Ta3Cr8Ga [P3m1], iron dopant on a chromium site (site 2 of 4), on 1 of 24 sublattice sites
functional: r²SCAN-L
remark: doubtful: it includes the strain energy of another functional's geometry
substitution energy E_sub: -0.2 eV

ordered Bi2S1.5Te1.5 [Cm]
functional: r²SCAN+D3(BJ)
cell parameter a: 7.264 Å
lattice parameter b: 4.194 Å
length of lattice vector c: 19.98 Å

AuCu8, (101)-oriented film, ~10 Å slab cut parallel to {311} of the cubic parent structure, with Pd occupying the outermost Cu sites
functional: r2SCAN meta-GGA
electronic DOS in a window of about ±0.2 eV centered on the Fermi energy: 0.360 states/eV per atom

KBiSSe [R3m], (11-20) surface plane, film thickness 10.4 Å
functional: DFT-LDA
ionization potential (IP): 4.7 eV

D019 Ti3Sn, gallium dopant on a tin site, on 1 of 6 sublattice sites
functional: HSE06 hybrid DFT
substitution energy E_sub: -0.1 eV

delafossite ScCuO2 [R-3m], platinum dopant on a scandium site, on 1 of 7 sublattice sites
functional: HSE06 hybrid DFT
calculated E_gap (HOMO-LUMO): 1.319 eV
total spin magnetic moment of the cell: 1 μ_B
largest local spin magnetic moment μ_spin: 0.599 μ_B

AgGa2Se4 [I-4], Ge substituting for Ga (site 1 of 2), 1 in 10
functional: vdW-DF3-opt2
electronic DOS in a window of about ±0.4 eV centered on the Fermi energy: 0.589 states/eV per atom

Sr2CaAg2Al7 [C2/m], neutral strontium-site vacancy, supercell size: 36 atoms
functional: r2SCAN meta-GGA
electronic DOS in a window of about ±0.4 eV centered on the Fermi energy: 0.396 states/eV per atom

Sc2SbTe [P4/mmm], (1 1 0) surface plane, film thickness 8.7 Å
functional: DFT-LDA
E_vac − EF: 3.9 eV

SrAg2Te2 [P-3m1], (11-20) surface plane, film thickness 9.3 Å
functional: r²SCAN+rVV10
ionization potential (IP): 4.6 eV

Sc5FeZn4 [P4/mmm], (1 1 0) surface plane, film thickness 9.1 Å
functional: DFT (PBEsol)
E_vac − EF: 3.8 eV

ordered Cd0.125Zn0.875S0.75Se0.25 [P3m1], neutral lithium interstitial defect, 48-atom supercell, referenced to the pure elements
functional: rev-vdW-DF2
remark: doubtful: it includes the strain energy of another functional's geometry
energy of formation: 0.6 eV

Zr4AuGa [P4/mcc], (101) surface, 4.2 Å film
functional: r²SCAN+SOC
E_vac − EF: 3.7 eV

L12 Fe3Ga, tungsten dopant on an iron site, on 1 of 24 sublattice sites
functional: DFT (PBEsol)
cell parameter a: 3.609 Å
mean dopant-site bond length (CN = 12): 2.594 Å
per-atom volume change ΔV/V0: 0.820 %

Bi4Ta2O11 [P-1], germanium dopant on a bismuth site (site 3 of 4), on 1 of 8 sublattice sites
functional: DFT (PBEsol)
cell parameter a: 6.524 Å
lattice parameter b: 7.618 Å
length of lattice vector c: 9.920 Å
mean dopant-site bond length (CN = 7): 2.413 Å
per-atom volume change ΔV/V0: -1.027 %

CaMgSbI [R-3m]
functional: HSE06+D3
cell parameter a: 4.604 Å
length of lattice vector c: 43.89 Å
mass per unit volume: 3.872 g/cm^3
average nearest-neighbor distance: 2.987 Å
mean spacing of neighbouring layers: 14.63 Å

SnGeTe2 [Fdd2], (100) surface, 15.1 Å film
functional: r2SCAN meta-GGA
E_vac − E_CBM: 4.2 eV

CsNaPH [P3m1], (11-20) surface plane, film thickness 10.2 Å
functional: HSE06 hybrid DFT
E_vac − E_CBM: 1.7 eV

Zn5In2S8 [I-4m2], Cd substituting for Zn (site 2 of 2), 1 in 10
functional: r2SCAN meta-GGA
cell parameter a: 7.740 Å
length of lattice vector c: 11.01 Å
mean dopant-site bond length (CN = 4): 2.517 Å
per-atom volume change ΔV/V0: 1.735 %

Cu3Sn [P63/mmc], ruthenium dopant on a copper site, on 1 of 18 sublattice sites
functional: DFT (PBEsol)
remark: doubtful
substitution energy E_sub: 0.5 eV

Ba4LaO5 [I4], (100) surface, 12.8 Å film
functional: WC
remark: doubtful: it includes the strain energy of another functional's geometry
surface energy: 1.0 J/m²

Pd9GaSn2 [P4/mmm]
functional: SCAN
enthalpy of formation: -0.5 eV/atom

Y2V2O7 [Fd-3m], indium dopant on a vanadium site, on 1 of 8 sublattice sites
functional: DFT (PBEsol)
substitution energy E_sub: 2.4 eV

Ba4AsSe2 [Cmcm]
functional: HSE06 hybrid DFT
remark: doubtful: it includes the strain energy of another functional's geometry
enthalpy of formation: -1.7 eV/atom